Calculated properties

Q: What does rev-vdW-DF2//r2SCAN+rVV10 give for the reaction O-H* + SiH2I2 → O-SiH2I* + HI at a full inhibitor layer of (dimethylamino)trimethylsilane (bound by SiMe3(NMe2) + H* → SiC3H9* + C2H7N; 0.7 per nm²) on methyl-terminated amorphous SiO2 with residual OH (2.8 Si-CH3 and 1.4 OH per nm²), a model of SiOCH (surface cell area 1.45 nm²) (remark: not checked against measurements; one patch of a glass that a learned potential made; the slab may have a lower form)?
A: The transition-state energy (relative to the separated reactants) is 0.83 eV, the activation barrier (from the adsorbed state) is 1.31 eV, the shift of the transition-state energy by the inhibitor (inhibited less uninhibited surface, each at its best site) is 0.49 eV, the reaction energy (from the separated reactants to the adsorbed products) is -0.08 eV and the reaction energy (from the separated reactants to the separated products) is 0.14 eV.